First-principles data

In2(HPO3)3 (P63/m)
functional: r2SCAN
shortest H–P bond length: 1.40 Å
shortest P–O bond length: 1.51 Å
shortest In–O bond length: 2.08 Å

strontium aluminum hydride (SrAl2H8) (C2/m)
functional: r2SCAN
absolute value of the nuclear quadrupole coupling constant of aluminum: 2.42 MHz
Al NQR frequency ν_NQR (highest line): 0.708 MHz

Cu3TaTeS3 (R3m)
functional: r2SCAN
bulk modulus B0: 42 GPa

strontium lanthanum gold oxide (SrLaAuO3) (Cmcm)
functional: r2SCAN
lanthanum 5d occupation number per atom: 1.3
centroid of the occupied La 5d PDOS (E_VBM = 0): -2.40 eV
lanthanum 4f occupation number per atom: 0.2
centroid of the occupied La 4f PDOS (E_VBM = 0): -1.19 eV
gold 5d occupation number per atom: 9.3
centroid of the occupied Au 5d PDOS (E_VBM = 0): -3.27 eV

YSc3C2Te2 (P3m1)
functional: HSE06
computed fundamental gap including spin–orbit effects: 0.00 eV

cesium rubidium gold fluoride (CsRbAuF6) (Cm)
functional: HSE06
computed band gap: 2.62 eV

TiCo2Au (P4/mmm)
functional: r2SCAN
plasma frequency ωp: 3.47 eV
root-mean-square Fermi velocity: 4.10 ×10⁵ m/s
λ × ρ0: 18.9 ×10⁻¹⁶ Ω m²
smallest principal plasma frequency: 3.24 eV
maximum plasma frequency: 3.59 eV
ρ0λ along the best axis: 17.5 ×10⁻¹⁶ Ω m²

Cu2PdGeSe4 (I-42m)
functional: r2SCAN
V/N: 21.7 Å^3/atom

Li3Mg5GeBi3 (R3m)
functional: r2SCAN+rVV10
me* in the ab plane: 0.23 m₀
conduction-band effective mass along c: 0.63 m₀

C4H6N4O2 (Cmcm)
functional: r2SCAN+rVV10
enthalpy of formation: -0.43 eV atom⁻¹

Fr6I5Cl (C2/m)
functional: r2SCAN+rVV10
shortest Fr–Cl bond length: 3.62 Å
shortest Fr–I bond length: 3.85 Å

Ca2PdZn4Si3 (P-4m2)
functional: r2SCAN
V/N: 17.8 Å^3/atom

SrAu4Al2 (I4/mmm)
functional: r2SCAN
unscreened Drude ħω_p: 5.52 eV
lowest unscreened intraband plasma energy over electric-field directions: 4.95 eV
lowest volume plasmon energy Ep: 10.71 eV
localised surface plasmon Q factor (−ε1/ε2) for 633 nm light: 0.56
absorptance averaged over the solar spectrum in the opaque limit: 32 %
visible transmittance T_vis at a film thickness of 10 nm: 23 %

Zr4CBi2N (P-3m1)
functional: r2SCAN
g(EF): 0.46 per eV per atom

ScFePt2 intermetallic (P4/mmm)
functional: r2SCAN
DOS(EF) (with SOC): 0.36 per eV per atom
cohesive energy per atom with spin-orbit coupling (SOC): 5.55 eV atom⁻¹

Sc3Ge2S (Immm)
functional: r2SCAN
Sc 3d partial density of states at the Fermi level per eV per Sc atom: 0.43
Ge 4s partial density of states at the Fermi level per eV per Ge atom: 0.005
Ge 4p partial density of states at the Fermi level per eV per Ge atom: 0.54
S 3p partial density of states at the Fermi level per eV per S atom: 0.058

LaRu2Zn3 intermetallic (P6/mmm)
functional: r2SCAN
absolute value of the nuclear quadrupole coupling constant of ruthenium: 59.7 MHz
Ru NQR frequency ν_NQR (highest line): 17.9 MHz
Vzz at the Zn nucleus: 6.51 ×10²¹ V/m²
ηQ(Zn): 0.33
absolute value of the nuclear quadrupole coupling constant of zinc: 19.2 MHz
Zn NQR frequency ν_NQR (highest line): 5.64 MHz

TaAl (Cmmm)
functional: r2SCAN
CIELAB lightness: 81
redness (a*): 0.00
b* value: 8
C*: 8

Mg3Ir2In intermetallic (Cmmm)
functional: r2SCAN
real part of the dielectric function at 633 nm: -8.7
ε2 at 633 nm: 15

Pt2Ag3Au2 intermetallic (C2/m)
functional: r2SCAN
DOS(EF) (with SOC): 0.30 per eV per atom

Ni3Mn3Te2O16 (Cm)
functional: HSE06
computed smallest valence-to-conduction band separation at the same k-point: 1.81 eV
computed fundamental gap including spin–orbit effects: 1.38 eV

aluminum plutonium sulfide (AlPu3S6) (Cmc21)
functional: r2SCAN
m*h,∥c: 11 m₀

strontium hafnium sulfide (SrHfS3) (C2/m)
functional: r2SCAN+rVV10
V/N: 24.1 Å^3/atom

cesium sodium plutonium oxide (Cs4NaPu3O12) (I4/m)
functional: r2SCAN+U
enthalpy of formation: -2.40 eV atom⁻¹